fluorinated (1̄11) face of monoclinic-phase HfO₂ carrying 18.3 fluorine atoms per square nanometer, surface F atom (bonded to Hf; 0.5 Å below the adsorbate-free surface's top heavy atom) beside intact adsorbed SiH2(NHtBu)2, θ = 0.76 nm⁻² / HSE06 ΔSCF on r2SCAN+rVV10 geometries (remark: its lab check passed, but had no case like this; the surface is metastable, as it has a lower form; a bond of the surface opens) / F 1s BE (vs. E_vac of the adsorbate-free surface, one-point calibration to experiment): 691.16 eV